With DFT (r2SCAN), we obtain for RhCu2Al3 (Fmm2, #42) (5 GPa) an electronic density of states near the Fermi level (within about 0.2 eV) of 0.330 states/eV per atom.
Calculations on Ni3Au3Sn2 (P-6m2, #187) with r2SCAN+rVV10 yield an electronic density of states near the Fermi level (within about 0.2 eV) of 0.546 states/eV per atom.